Simulation summary

Q: What does r²SCAN give for ZrRh2Cd (Fm-3m)?
A: The formation energy is -0.70 eV atom⁻¹.

Q: What does r²SCAN give for Mg3 O6 W1 (R3)?
A: The V/N is 10.5 A^3/atom.

Q: What does r²SCAN give for Cs2 O2 (Immm)?
A: The formation energy is -1.14 eV atom⁻¹.
When it is measured, the formation enthalpy is -497.87 kJ/mol (298.15 K).

Task: estimate the GGA-PBEsol result for Zr4O (R-3).
Answer: formation energy -1.19 eV atom⁻¹

Task: estimate the DD-r²SCANH with spin-orbit coupling result for O1 Se3 Te1 (P1).
Answer: calculated energy gap 1.81 eV

Task: estimate the HSE06 result for Ba1 In2 P2 (P21/m).
Answer: calculated energy gap 0.95 eV

Task: estimate the r²SCANh result for Zn8TiSn15O40 (Cm).
Answer: V/N 12.8 A^3/atom

Task: estimate the r²SCAN result for a neutral Sc vacancy in CaScPt2 (P4/mmm).
Answer: total magnetic moment difference (cell with one vacancy minus perfect cell) 0.00 μ_B

Q: What does r²SCAN give for Co3 Ga2 Mn3 (Pmmm)?
A: The shear modulus is 58 GPa and the E-modulus is 146 GPa.

Task: estimate the r²SCAN result for Fe1 Ga1 V6 (Pm-3).
Answer: shear modulus 93 GPa and E-modulus 237 GPa

Task: estimate the r²SCAN result for the (011) surface of Er7 Ni2 Te2 (Imm2) (remark: on the first side of (011), with the saddle 0.38 eV below the gas).
Answer: r2SCAN activation energy for NH3 dissociation from the gas phase 0.00 eV

Q: What does r²SCAN give for the (211) surface of B2 MgAg?
A: The work function φ is 3.68 eV.

Task: estimate the r²SCAN result for SnGe2O6 (C2).
Answer: formation energy -1.66 eV atom⁻¹

Q: What does r²SCAN give for La2Th2Ir6O19 (C2)?
A: The bulk modulus B is 148 GPa.

Q: What does HSE06 give for Al6Ge5 (R-3c)?
A: The calculated min. direct gap is 1.12 eV and the calculated band-gap energy (incl. SOC) is 0.78 eV.

Task: estimate the r²SCAN+rVV10 result for Cr1 Nb1 Se5 (P21/m).
Answer: ρ 5.92 g/cm^3, energy relative to the most stable decomposition products -10 meV atom⁻¹, crystal binding energy relative to isolated atoms 4.20 eV atom⁻¹ and density of states at the Fermi level 0.23 per eV per atom

Task: estimate the DD-RSH-CAM with spin-orbit coupling result for Be1 Cd3 S4 (I-42m).
Answer: calculated energy gap 3.26 eV

Q: What does r²SCAN+rVV10 give for ordered Hg0.25Zn0.75Te (P-43m)?
A: The V/N is 29.7 A^3/atom.

Q: What does r²SCAN+rVV10 give for As1 Sb1 Sr3 (P21/c)?
A: The magnetic moment per atom is 0.00 μB per atom.

Task: estimate the r²SCAN result for Pt15AgB16 (Cm).
Answer: bulk modulus B 199 GPa

Task: estimate the r²SCAN result for the (112) surface of Al6 Mo1 Zr1 (P4/mmm).
Answer: r²SCAN adsorption energy of H -0.749 eV, r²SCAN adsorption energy of CO -1.93 eV and r2SCAN adsorption energy of H relative to that of CO 1.18 eV

Q: What does the study of adsorption in HSE06 (starting from r²SCAN+rVV10's structures) give for the (100) surface of ordered Mg0.75Cd0.25Te (P-43m)?
A: The energy of adsorption of CO from the Heyd–Scuseria–Ernzerhof (HSE06) functional is -0.24 eV.

Q: What does r²SCAN give for the (021) surface of F6 Ga2 Mn1 (Pnma) (remark: perhaps lowered by a distortion)?
A: The γ_surf is 0.36 J/m2.

Q: What does HSE06 give for Ca1 P2 Zn2 (P-3m1)?
A: The calculated energy gap is 1.55 eV.